Computed values

crystal	space group	case	measured	method	remark	result
monoclinic ordered CoGe0.25Si0.75	No. 6	-	-	r2SCAN	-	net magnetic moment μ 0.23 μB per atom
rhombohedral In2AlGaO6	No. 146	-	-	r2SCAN+D3(BJ)	-	me* 0.26 m_0
ZrSi2-type hafnium digermanide	-	Bi_Ge defect (6-fold site), 12.5% Bi substitution	-	PBE	-	DOS near EF (about ±0.4 eV) 0.389 states/eV per atom
AgHF2	R-3m	(10-10) surface, 7.8 Å film	-	r2SCAN	-	IP 6.35 eV
(010)-oriented rhombohedral ordered In0.5Ga0.5N surface	No. 166	6.4 Å slab	-	PBE	-	average distance from each atom to its closest neighbor 2.024 Å; film thickness measured between the outermost atomic centers 5.146 Å; shortest interatomic contact 1.931 Å
monoclinic Ge2SiN4	No. 9	Ge_Si⁰ defect, relative to the pure elements, supercell of 28 atoms	-	MACE-MPA-0+D3(BJ) (machine-learned potential)	-	E_f 2.31 eV
ZnTlGaO4	R3m	-	-	PBE+D3(BJ)	-	harmonic mean of the directional hole effective masses 0.617 m_0
tetragonal Nb2CN	No. 123	-	-	LDA	-	DOS near EF (about ±0.2 eV) 0.415 states/eV per atom; mean Fermi speed 8.315 10⁵ m/s
BiSbSe3	R3m	sheet, 1 layer	-	SevenNet-0+D3(BJ) (machine-learned potential)	-	heat of formation -0.29 eV/atom
BiSb3O4Br4	-	Si_Sb defect (site 2 of 2) in a sheet, substitution level 1/6	-	PBEsol	doubtful	workfunction 4.43 eV
(100)-oriented tetragonal ordered Sn0.5Ge0.5O2 surface	No. 113	9.3 Å slab	-	PBE+D3(BJ)	-	IP 7.95 eV
monoclinic RbNaH2O2	No. 6	Na_Rb⁰ defect, relative to the pure elements, supercell of 48 atoms	-	PET-OMat-S (machine-learned potential)	-	E_f 0.03 eV
brookite (titanium dioxide)	-	(010) slab, 4.6 Å slab	bulk TiO2 (brookite, Pbca): band gap 3.2 eV	r2SCAN	-	calculated band gap 3.83 eV
orthorhombic ZrTiN2I2	No. 25	Se_I defect (3-fold site), substitution level 1/8	-	LDA	doubtful: it includes the strain energy of another functional's geometry	substitution energy 1.86 eV
rhombohedral carbon	No. 148	-	C (phase not stated): density 3.5 g/cm³ (293 K, higher of two allotrope values)	PBEsol	-	unit-cell parameter a 6.318 Å; c lattice constant 3.846 Å; density 3.600 g/cm³; average distance from each atom to its closest neighbor 1.494 Å; d_min (non-H atoms only) 1.478 Å
magnesium oxide	-	V_Mg⁰ defect, 32-atom supercell, Mg-rich conditions	-	MACE-MPA-0 (machine-learned potential)	-	E_f 6.85 eV
CdZn5Se3Te3	P3m1	Bi substituting for Se (site 1 of 3), 1 in 9	-	PBE	-	calculated widest DOS gap near the Fermi level EF 0.360 eV; calculated energy of the lowest unoccupied state relative to the highest occupied state 0.000 eV
(10-10)-oriented hcp aluminum surface	-	12.4 Å slab	-	PBE	-	DOS near EF (about ±0.4 eV) 0.480 states/eV per atom
(110)-oriented titanium nitride surface	-	10.5 Å slab	-	PBEsol	-	DOS near EF (about ±0.2 eV) 0.459 states/eV per atom
(11-20)-oriented trigonal SnSi2Ge3 surface	No. 156	4.1 Å film with H-terminated surfaces	-	PBE	-	IP 5.02 eV
NiAs-type iron telluride	-	-	-	PBEsol	-	DOS near EF (about ±0.4 eV) 0.938 states/eV per atom; spin polarization ratio near the Fermi energy -29.43 %
hexagonal Cs2GeCS	No. 187	-	-	MACE-MPA-0 (machine-learned potential)	-	wavenumber of the lowest-lying optical phonon at the Brillouin zone centre (negative if imaginary) -33.59 cm-1
trigonal ordered Ge0.625Si0.375	No. 156	In_Ge defect (site 4 of 5), substitution level 1/20	-	PBEsol	-	calculated energy of the lowest unoccupied state relative to the highest occupied state 0.000 eV
hcp Ru	P63/mmc	neutral Ru vacancy, 36-atom cell, from the pure elements	-	SevenNet-l3i5 (machine-learned potential)	-	E_f 1.61 eV